Computed values

Compound	Symmetry	System	Theory	Remark	top zone-centre optical mode [cm-1]
Ti4Ta4CrMo	P-1	-2.4% biaxial strain in the (001) plane	DFT (PBEsol)	without LO-TO splitting	253